Calculated properties

PBE0@PBE run on ordered Sn0.5Ge0.5O2 in Pmn21, ε_[100] = +2%, uniaxial finished: calculated minimum direct band gap = 3.370 eV
r2SCAN+D3(BJ) run on ordered Ge0.25Si0.75O2 in C2/m finished: calculated minimum direct band gap = 4.999 eV
HSE06@PBE run on In2Si2O7 in C2/m finished: calculated minimum direct band gap = 4.956 eV
rev-vdW-DF2 run on Ca3SnI8 in P3m1, +1% biaxial strain in the (0001) plane finished: calculated minimum direct band gap = 2.145 eV